DFT results

At the DFT-r2SCAN level, the neutral v<sub>Zn</sub> defect in ordered Mg<sub>0.25</sub>Zn<sub>0.75</sub>S (space group Pm) (1a position, fractional coordinates 0.5, 0, 0.66, zinc-rich environment) shows a formation energy of 4.7 eV.
At the DFT-r2SCAN level, the neutral v<sub>Be</sub> defect in B1 Be2 F2 O3 Rb1 (space group R-3c) (Be-rich chemical potentials) shows a formation energy of 9.9 eV.
At the DFT-r2SCAN level, the neutral Va<sub>V</sub> defect in V<sub>2</sub>CP MAX phase (V-rich chemical potentials) shows a formation energy of 3.7 eV.
According to DFT-r2SCAN, the neutral v<sub>Sb</sub> defect in Ga3 O14 Sb1 Si2 Sr3 (space group P321) (Sb-rich chemical potentials) has a formation energy of 11.3 eV.
At the DFT-r2SCAN level, the neutral Va<sub>Zn</sub> defect in O9 V2 Zn4 (space group P2<sub>1</sub>) (2a position, fractional coordinates 0.28, 0.7, 0.39, zinc-rich environment) shows a formation energy of 5.6 eV.
At the DFT-r2SCAN level, the neutral v<sub>Zn</sub> defect in Ba1 O7 P2 Zn1 (space group P-1) (Zn-rich chemical potentials) shows a formation energy of 7.1 eV.
At the r2SCAN+rVV10 level, the neutral v<sub>Ba</sub> defect in Ba2 Bi2 O1 Zn2 (space group P6<sub>3</sub>/mmc) (2a position, fractional coordinates 0, 0, 0, barium-rich environment) shows a formation energy of 3.8 eV.
According to DFT-r2SCAN, the neutral v<sub>Ba</sub> defect in Ba1 F6 Ir1 (space group R-3) (Ba-rich chemical potentials) has a formation energy of 10.5 eV.
At the DFT-r2SCAN level, the neutral v<sub>Mg</sub> defect in Eu1 H4 Mg1 (space group Cmc2<sub>1</sub>) (Mg-rich chemical potentials) shows a formation energy of 1.5 eV.
At the r2SCAN+rVV10 level, the neutral v<sub>Sr</sub> defect in Sb1 Sr2 (space group I4/mmm) (Sr-rich growth conditions, 4c site at fractional coordinates (0, 0.5, 0)) shows a formation energy of 0.6 eV.
According to DFT-r2SCAN, a neutral Rh vacancy in RhIn2 (space group P4/mmm) (Rh-rich) has a formation energy of 1.3 eV.
According to DFT-r2SCAN, a neutral N vacancy in antiperovskite Mn3PdN (space group Pm-3m) (N-rich) has a formation energy of 1.8 eV.
According to DFT-r2SCAN, the neutral v<sub>Cu</sub> defect in wurtz-stannite Cu<sub>2</sub>HgSiS<sub>4</sub> (Cu-rich chemical potentials) has a formation energy of 0.5 eV.
According to DFT-r2SCAN, the neutral v<sub>Al</sub> defect in Al1 Nb5 Sb2 (space group I4/mcm) (Al-rich chemical potentials) has a formation energy of 3.6 eV.
At the DFT-r2SCAN level, the neutral v<sub>Sc</sub> defect in S1 Sc2 Se2 (space group C2/m) (2d site (0, 0.5, 0.5), under Sc-rich conditions) shows a formation energy of 7.5 eV.
At the DFT-r2SCAN level, the neutral v<sub>Rh</sub> defect in In5 Rh1 Y3 (space group P-62m) (Rh-rich chemical potentials) shows a formation energy of 2.2 eV.